First-principles data

With HSE06 hybrid DFT, we obtain for Br6 Pt1 Ra1 in R-3m (remark: doubtful) an electron effective mass of 0.42 mₑ. Calculations on K2 O2 Pd1 in Cmc2_1 with DD-RSH-CAM yield a computed band gap of 5.31 eV.